Simulation summary

Q: What does r²SCAN+rVV10 give for the band of the O-H stretch of OH bonded to Si (the higher in wavenumber of 2 such; one mode per cell) at the reacting site after the step O-SiMe3* + Al2Me6 → O-Al2Me5* + SiMe4 (earlier: SiMe3(NMe2) binds at O-H and loses NMe2 as HNMe2) on α-cristobalite SiO2(101) surface with 4.9 single silanol groups per nm² (1.6 nm² cell) (remark: not checked against measurements; the product may have lower forms)?
A: The integrated IR absorption intensity per cell, polarised along the surface normal is 34 km/mol.

Task: estimate the r²SCAN+rVV10 result for the band of the scissor of SiH2 bonded to Cl and Ge (one mode per cell) at the reacting site after the step SiH3Cl(g) → SiH2Cl* + H* (at neighbouring atoms of two dimers in one row (bare Si and bare Ge)) on bare Si(001)-2×1 (2.4 nm² cell) (remark: not checked against measurements; the product may have lower forms).
Answer: integrated IR absorption intensity per cell, polarised along the surface normal 22 km/mol

Q: What does rev-vdW-DF2 give for the band of the symmetric C-H stretch of CH3 bonded to C (one mode per cell) at the reacting site before the step Et* → CH2=CH2* + H* (earlier: Et is adsorbed alone) on bare Ru(0001) surface (1.0 nm² cell) (remark: not checked against measurements)?
A: The integrated IR absorption intensity per cell, polarised along the surface normal is 16 km/mol.

Q: What does rev-vdW-DF2 give for the band of the Mo-F stretch of F bonded to Mo (one mode per cell) at the reacting site after the step MoF6 → MoF5* + F* on bare Rh(111) surface (1.0 nm² cell) (remark: not checked against measurements; the product may have lower forms)?
A: The integrated IR absorption intensity per cell, polarised along the surface normal is 70 km/mol.